amorphous InGaZnO4 of low density (4.75 g/cm³), O atom (bonded to 1 In and 3 Zn; 2.94 Å from the defect) at an O vacancy holding two H (charge 0; as two H on metals; the missing O was bonded to 2 In, 1 Ga and 1 Zn; nearest metals Zn at 2.0 Å, Ga at 2.4 Å, In at 2.5 Å, In at 2.5 Å and Ga at 3.3 Å)
functional: r²SCAN
remark: such values missed their lab check; a learned potential made the glass
quadrupole coupling C_Q of ¹⁷O: -1.87 MHz
field-gradient asymmetry η: 0.48